{"compound": "antimony(III) telluride", "space_group": "R-3m", "system": "atomically thin sheet, 2L", "method": "PBE+D3(BJ)", "EA [eV]": 4.24}
{"compound": "ScInO3", "space_group": "R3c", "system": "(11-20) surface, 8.1 Å film", "method": "HSE03", "EA [eV]": 4.12}
{"compound": "HfMoO5", "space_group": "Pmn2_1", "system": "(100) face, 5.7-Å-thick slab", "method": "PBE0@PBE", "EA [eV]": 3.57}
{"compound": "vacancy-ordered double perovskite cesium tin(IV) chloride", "system": "(111) face, 17.9-Å-thick slab", "method": "r2SCAN+rVV10", "EA [eV]": 3.83}